DFT results

| compound | system | method | remark | d(Cl_ads–Ir_surf), shortest [Å] | maximum Cl-Si bond length within the adsorbate [Å] | length of the Si–H bond in the adsorbed state [Å] |
|---|---|---|---|---|---|---|
| SiHCl3 adsorbate on the Si-terminated (011) surface of IrSi (axis setting b < a < c) precovered with 19.1 Ir atoms per nm² | 1.57 nm² surface supercell | rev-vdW-DF2 | the surface itself rearranges; it may split as it lands | 2.52 | 2.10 | 1.48 |